Al(CH₃)I₂* on Cu(111)
functional: rev-vdW-DF2
shortest Al–Cu bond length between adsorbate and surface: 2.50 Å
shortest I–Cu bond length between adsorbate and surface: 2.75 Å
d_Al–C of the adsorbed species: 1.96 Å
d_C–H of the adsorbed species: 1.10 Å
largest Al-I bond length inside the adsorbate: 2.99 Å